Simulation summary

scalar-relativistic ωB97M-V run on S + La system (two neutral atoms in free space), pair energy minus the sum of the isolated-atom energies, lowest state found (remark: not checked against measurements) finished: V(r = 0.25 Å) = 9319.3 eV, V(r = 0.3 Å) = 6147.3 eV, V(r = 0.35 Å) = 4132.1 eV, V(r = 0.4 Å) = 2890.6 eV, V(r = 0.45 Å) = 2097.5 eV, V(r = 0.5 Å) = 1567.3 eV
scalar-relativistic MP2 run on He + Ta system (two neutral atoms in free space), pair energy minus the sum of the isolated-atom energies, lowest state found (remark: not checked against measurements; lacks spin-orbit coupling, which matters here) finished: V(r = 3.25 Å) = 0.042 eV